{"formula": "InO", "sg": "I4/mmm", "xc": "derived from HSE06, and from the study of doping limits (r²SCAN, against HSE06's band edges)", "span between the two doping limits [eV]": 2.43}
{"formula": "Ge", "xc": "derived from HSE06, and from the study of doping limits (r²SCAN, against HSE06's band edges)", "span between the two doping limits [eV]": 2.87}
{"formula": "pyrochlore In2Ge2O7", "xc": "derived from HSE06, and from the study of doping limits (r²SCAN, against HSE06's band edges)", "span between the two doping limits [eV]": 2.43}
{"formula": "chalcopyrite AgGaSe2", "sg": "I-42d", "xc": "derived from HSE06, and from the study of doping limits (r²SCAN, against HSE06's band edges)", "span between the two doping limits [eV]": 1.38}
{"formula": "Cd1 O6 Sr2 W1", "sg": "P2_1/c, No. 14", "xc": "derived from HSE06, and from the study of doping limits (r²SCAN, against HSE06's band edges)", "span between the two doping limits [eV]": 2.13}
{"formula": "Be1 Te2 Zn1", "sg": "I-42d, No. 122", "xc": "derived from HSE06, and from the study of doping limits (r²SCAN, against HSE06's band edges)", "span between the two doping limits [eV]": 2.56}
{"formula": "K4 P2 Zn1", "sg": "R-3m, No. 166", "xc": "derived from HSE06, and from the study of doping limits (r²SCAN, against HSE06's band edges)", "span between the two doping limits [eV]": 1.68}
{"formula": "Ge1 Se2 Sr1", "sg": "Pmc2_1, No. 26", "xc": "derived from HSE06, and from the study of doping limits (r²SCAN, against HSE06's band edges)", "span between the two doping limits [eV]": 1.27}
{"formula": "ordered In0.75Al1.25O3", "sg": "Ia-3d, No. 230", "xc": "derived from HSE06, and from the study of doping limits (r²SCAN, against HSE06's band edges)", "span between the two doping limits [eV]": 3.55}
{"formula": "B1 Cs3 P2", "sg": "C2/c, No. 15", "xc": "derived from HSE06, and from the study of doping limits (r²SCAN, against HSE06's band edges)", "span between the two doping limits [eV]": 2.31}
{"formula": "O5 V2", "sg": "Pnma, No. 62", "xc": "derived from HSE06, and from the study of doping limits (r²SCAN+rVV10, against HSE06's band edges)", "span between the two doping limits [eV]": 1.88}
{"formula": "Cu2 S2 Se1 Sn1", "sg": "Cmc2_1, No. 36", "xc": "derived from HSE06, and from the study of doping limits (r²SCAN, against HSE06's band edges)", "span between the two doping limits [eV]": 1.26}
{"formula": "ordered In0.5Ga0.5As0.5P0.5", "sg": "R3m, No. 160", "xc": "derived from HSE06, and from the study of doping limits (r²SCAN, against HSE06's band edges)", "span between the two doping limits [eV]": 2.42}
{"formula": "Tm2MgS4 thiospinel", "xc": "derived from HSE06, and from the study of doping limits (r²SCAN, against HSE06's band edges)", "span between the two doping limits [eV]": 2.88}
{"formula": "H2 I1 Pr1", "sg": "R-3m, No. 166", "xc": "derived from HSE06, and from the study of doping limits (r²SCAN+rVV10, against HSE06's band edges)", "span between the two doping limits [eV]": 1.80}
{"formula": "ordered CuGaSe1.5S0.5", "sg": "C2, No. 5", "xc": "derived from HSE06, and from the study of doping limits (r²SCAN, against HSE06's band edges)", "span between the two doping limits [eV]": 1.34}